According to r2SCAN fit to orders, MnO2 [I4/m] (transition: Néel) has a mean-field T_N from exchange constants fitted to magnetic orderings of 184 K, a Curie-Weiss temperature from energy mapping of -162 K, a width of the magnon spectrum from mapping the energies of magnetic orders onto a spin model of 34 meV and a magnon velocity v<sub>m</sub> by energy-mapping analysis of 6.3 km/s. Measurements on MnO2 (phase not stated) find a Curie-Weiss temperature of -480 K. According to r2SCAN+U fit to orders, Fe<sub>3</sub>Li<sub>2</sub>O<sub>5</sub> [No. 52] (transition: Néel) has a mean-field T_N from exchange constants fitted to magnetic orderings of 972 K, a Curie-Weiss temperature from energy mapping of -920 K, a width of the magnon spectrum from mapping the energies of magnetic orders onto a spin model of 118 meV and a magnon velocity v<sub>m</sub> by energy-mapping analysis of 27.0 km/s. According to r2SCAN fit to orders, Co<sub>2</sub>O<sub>5</sub>P [No. 15] (transition: Néel) has a mean-field T_N from exchange constants fitted to magnetic orderings of 886 K, a Curie-Weiss temperature from energy mapping of -360 K, a width of the magnon spectrum from mapping the energies of magnetic orders onto a spin model of 164 meV and a magnon velocity v<sub>m</sub> by energy-mapping analysis of 35.7 km/s. At the r2SCAN+U fit to orders level, CrVO3 [R-3] (transition: Néel) shows a mean-field T_N from exchange constants fitted to magnetic orderings of 216 K, a Curie-Weiss temperature from energy mapping of -48 K, a width of the magnon spectrum from mapping the energies of magnetic orders onto a spin model of 58 meV and a magnon velocity v<sub>m</sub> by energy-mapping analysis of 7.1 km/s. According to r2SCAN+rVV10 fit to orders, ZnMn3Te4 [P4/nmm] (transition: Néel) has a mean-field T_N from exchange constants fitted to magnetic orderings of 1213 K, a Curie-Weiss temperature from energy mapping of -2138 K, a width of the magnon spectrum from mapping the energies of magnetic orders onto a spin model of 125 meV and a magnon velocity v<sub>m</sub> by energy-mapping analysis of 37.2 km/s. At the r2SCAN+U fit to orders level, Ni5HfO4(BO3)2 [Pnma] (transition: Néel) shows a mean-field T_N from exchange constants fitted to magnetic orderings of 140 K, a Curie-Weiss temperature from energy mapping of -26 K, a width of the magnon spectrum from mapping the energies of magnetic orders onto a spin model of 44 meV and a magnon velocity v<sub>m</sub> by energy-mapping analysis of 3.9 km/s. At the r2SCAN fit to orders level, MnO (manganese(II) oxide) [No. 119] (transition: Néel) shows a mean-field T_N from exchange constants fitted to magnetic orderings of 663 K, a Curie-Weiss temperature from energy mapping of -1828 K, a width of the magnon spectrum from mapping the energies of magnetic orders onto a spin model of 124 meV and a magnon velocity v<sub>m</sub> by energy-mapping analysis of 42.2 km/s. When MnO (fcc, Fm-3m) is measured, the Curie-Weiss temperature is -610 K.